Calculations on ordered CsTlBr1.5Cl1.5 in Fmm2 (under uniaxial strain of -0.8% in the [010] direction) with MACE-MPA-0 (machine-learned potential) yield an energy relative to the unstrained cell of 0.178 meV/atom and a uniaxial stress, positive in tension of -0.184 GPa.
With PBEsol, we obtain for NaLaZr2O6 in Imm2 ((001) plane strained biaxially by +1.2%) an energy relative to the unstrained cell of 2.938 meV/atom and a mean in-plane stress, positive in tension of 2.889 GPa.
With PBE, we obtain for In2GaAs2Sb in Imm2 ((001) plane strained biaxially by -0.75%) an energy relative to the unstrained cell of 0.788 meV/atom and a mean in-plane stress, positive in tension of -0.546 GPa.
With PBE, we obtain for AuCuSn8 in C222 (-1% uniaxial strain along [010]) (remark: doubtful: the k-mesh, or the interpolation on it, may be too coarse) an energy relative to the unstrained cell of 0.581 meV/atom and a uniaxial stress, positive in tension of -0.652 GPa.
With PBE, we obtain for YScN2 in P4/mmm (uniaxial [100] strain of -4.5%, laterally clamped) an energy relative to the unstrained cell of 32.01 meV/atom and a uniaxial stress, positive in tension of -17.92 GPa.
Calculations on ordered Sc0.6In0.4N in R-3m (uniaxial [0001] strain of -3.6%, laterally clamped) with PET-OMat-S+D3(BJ) (machine-learned potential) yield an energy relative to the unstrained cell of 17.00 meV/atom and a uniaxial stress, positive in tension of -13.22 GPa.
Calculations on Ta2TiSi6 in C222 (under uniaxial strain of -3% in the [010] direction) with MACE-MPA-0 (machine-learned potential) yield an energy relative to the unstrained cell of 15.10 meV/atom and a uniaxial stress, positive in tension of -11.44 GPa.
With CHGNet 0.3.0+D3(BJ) (machine-learned potential), we obtain for orthorhombic ZnGeN2 in Pna21 (-1.2% biaxial strain in the (001) plane) an energy relative to the unstrained cell of 2.667 meV/atom and a mean in-plane stress, positive in tension of -3.177 GPa.